An interstitial nickel atom (Ni_i) in 4H-SiC (4H polytype, charge +2, spin 1, about C3v symmetry, nucleus: Ni with 6 C at 2.08 to 2.26 Å and 6 Si at 2.15 to 2.56 Å, part of the defect and with the most spin) was studied in PBEsol on HSE06 geometries (remark: transition-metal guests' couplings missed their lab check; much of the isotropic part may be the PAW potential's error; the orbital term is left out, and may be large), where its isotropic component of the nickel-61 hyperfine tensor equals 36.9 MHz.